Within transition-state theory on rev-vdW-DF2//r2SCAN+rVV10, the reaction Ru(tmm)(CO)3 → Ru(tmm)(CO)2* + CO* (Ru(tmm)(CO)3 = tricarbonyl(trimethylenemethane)ruthenium) at a full inhibitor layer of acetylacetone (enol) (bound by Hacac → C5H7O2* + ½ H2; 2.7 per nm²) on bare Cu(111) slab (1.48 nm² cell, gas at 10 Pa) (remark: not checked against measurements; from a constrained structure, not a true saddle; the inhibitors move aside, over an unknown barrier; the top may be a constrained point on the way into the layer; with estimated vibrations) is found to have an Ea(from adsorbed state, 250 °C) in the Arrhenius rate law of 1.07 eV, a log10(k/s⁻¹) from the adsorbed state at 250 °C of 1.8, a common logarithm of the rate coefficient for the reverse process (per second) at 250 °C of 1.3 and a log10 of the one-way (forward) rate per site in s⁻¹ at 250 °C, with no reverse reaction of -9.7. The reaction [C4H11O3Si]* + Mo(CO)6 → [C4H11O3Si]Mo(CO)5* + CO at a full inhibitor layer of butyltrihydroxysilane (bound by Si(nBu)(OH)3 + NH2* → SiC4H11O3* + NH3; 3.4 per nm²), less one molecule per cell, on non-crystalline Si3N4 with 4.3 surface NH2 and 4.3 surface NH per square nanometer (1.16 nm² cell, gas at 10 Pa) was studied in transition-state theory on HSE06-D3(BJ)//r2SCAN+rVV10 (remark: not checked against measurements; an unconfirmed saddle; its edge-sharing tetrahedra may be unusually reactive; one patch of a glass that a learned potential made; the reference layer relaxed to a lower form; the slab has a lower form; with estimated vibrations), where its Ea(from adsorbed state, 250 °C) in the Arrhenius rate law equals 1.51 eV, its log10(k/s⁻¹) from the adsorbed state at 250 °C equals -2.9, its common logarithm of the rate coefficient for the reverse process (per second) at 250 °C equals 6.1 and its log10 of the fraction of impinging molecules that react at 250 °C equals -12.1.